Calculated properties

reduced-density amorphous InGaZnO4 (ρ = 5.53 g cm⁻³), O atom (bonded to 2 Ga and 1 Zn at 1.83 to 2.02 Å), quenched structure 8, no defects by r2SCAN with semicore states (remark: such values missed their lab check; a learned potential made the glass) -> C_Q(¹⁷O) 4.67 MHz
reaction C6H6* → CHCHCHCHCHCH* on Co(0001) by harmonic transition-state theory on r2SCAN+rVV10//rev-vdW-DF2 (remark: the same calculation in rev-vdW-DF2 missed its lab check on barriers) -> base-10 logarithm of the forward reaction rate constant in s⁻¹ at 200 °C 2.2, base-10 logarithm of the forward reaction rate constant in s⁻¹ at 300 °C 4.0, base-10 logarithm of the forward reaction rate constant in s⁻¹ at 400 °C 5.2, log10(k_−1/s⁻¹), reverse step, T = 300 °C 10.1, log₁₀ of the surface reaction probability per collision from the gas phase at 300 °C 0.0
gas-phase ligand exchange Zn(CH3)2 + Zn(C2H5)2 → Zn(C2H5)(CH3) + Zn(C2H5)(CH3) by PW6B95-D3(BJ)//ωB97X-D3(BJ) (remark: not checked against measurements) -> ΔH‡ (298 K, singlet path, vs. separated reactants) 13.7 kJ/mol
Σ27 (552)[1-10] symmetric tilt grain boundary in CsCl-type NiAl by PBEsol + Landauer transport (remark: the same calculation in r2SCAN missed its lab check on pure metals' clean boundaries) -> areal resistance 0.970 fΩ m², 1 − T̄ (T̄ = mean electron transmission probability) 50.6 %, area-normalized Landauer conductance 0.5222 ×10¹⁵ S/m²